Calculated properties

Within r2SCAN, intermetallic NbCo2Al (P4/mmm) is found to have a mean atomic volume of 12.6 Å³/atom.

Within r2SCAN, Mg3Hg3Se4Te2 (P3m1) is found to have a mean atomic volume of 30.1 Å³/atom.